Simulation summary

Task: estimate the r2SCAN+rVV10 result for a random alloy of Bi2Ge0.75Mn0.25Te4 in R-3m.
Answer: net spin moment 0.00 μB/atom and volume above Vegard's law -0.2 %

Task: estimate the r2SCAN result for tetragonal LaPdPtSi in P4/nmm.
Answer: field gradient Vzz (Si) 0.16 ×10²¹ V/m²

Task: estimate the HSE06 + spin-orbit coupling result for orthorhombic titanium trisulphide (TiS3) in Cmcm.
Answer: undoped Seebeck coefficient (b, 600 K) -5 μV/K

Q: What does r2SCAN + spin-orbit coupling give for MnAu4 in C2/m?
A: The magnetic anisotropy constant is 0.11 MJ/m³, the magnetic anisotropy energy is 0.062 meV per magnetic atom, the magnetic anisotropy field is 0.49 T, the magnetic hardness parameter is 0.64 and the bound on the energy product is 70 kJ/m³.
In the lab, MnAu4 (Ni4Mo type (ordered), I4/m) shows a magnetic anisotropy constant of 0.3 MJ/m³ (single crystal, 0 K, uniaxial, easy axis c, at absolute zero, twinned crystal, torque method).